r2SCAN+rVV10 gives the (010) surface plane of AsCrPd (Pnma) (5.7 Å film) a surface energy γ of 1.50 J/m2.
SG4 predicts that the (110) surface of Zn2OSe (I-42d) (7.2 Å film) (remark: doubtful: it includes the strain energy of another functional's geometry) has a surface energy γ of 0.51 J/m2.
DFT-HSE06 gives the (110) surface of MoNiAu2 (P4mm) (5.8 Å film) (remark: doubtful: it includes the strain energy of another functional's geometry) a surface energy γ of 1.64 J/m2.
DFT-HSE06 predicts that the (010) surface of Pt2B (Fddd) (10.7 Å film) (remark: doubtful: it includes the strain energy of another functional's geometry) has a surface energy γ of 1.50 J/m2.
rSCAN gives the (001) surface plane of ordered Mg0.5Hg0.5O (C2/c) (10.7 Å film) (remark: doubtful: it includes the strain energy of another functional's geometry) a surface energy γ of 0.40 J/m2.
DFT-r2SCAN predicts that the (100) surface plane of BIrNSr (P4/nmm) (13.1 Å film) has a surface energy γ of 1.62 J/m2.
DFT-PBEsol gives the (110) surface plane of CoTi4Zn3 (P4/mmm) (4.3 Å film) a surface energy γ of 1.94 J/m2.
r2SCAN+rVV10 gives the (11-20) surface of TlAsTe2 (R3m) (10.4 Å film) a surface energy γ of 0.34 J/m2.
DFT-PBEsol gives the (100) surface plane of F5K2Ti (Immm) (6.0 Å film) a surface energy γ of 0.45 J/m2.
DFT-PBEsol predicts that the (001) surface plane of Ag2Ga4Sc3 (C2/m) (14.5 Å film) has a surface energy γ of 1.21 J/m2.
r2SCAN+SOC predicts that the (101) surface plane of CuRu2Ti3 (P4/mmm) (8.7 Å film) has a surface energy γ of 2.69 J/m2.
MACE-MPA-0 (machine-learned potential) gives the (100) surface plane of HgSeTeZn (Pmn21) (8.5 Å film) a surface energy γ of 0.11 J/m2.
DFT (LDA) gives the (11-20) surface plane of Ca5Pb3Zn (P63/mcm) (9.4 Å film) (remark: doubtful: it includes the strain energy of another functional's geometry) a surface energy γ of 1.01 J/m2.
DFT (LDA) predicts that the (11-20) surface plane of Al3CuNi (R3m) (4.2 Å film) (remark: doubtful: it includes the strain energy of another functional's geometry) has a surface energy γ of 1.64 J/m2.
DFT-r2SCAN gives the (11-20) surface plane of BiNSr3 (P63/mmc) (10.9 Å film) a surface energy γ of 0.72 J/m2.
PET-MAD-S 1.6 (machine-learned potential) predicts that the (100) surface of CdZn4S4Se (I-4m2) (3.9 Å film) has a surface energy γ of 0.41 J/m2.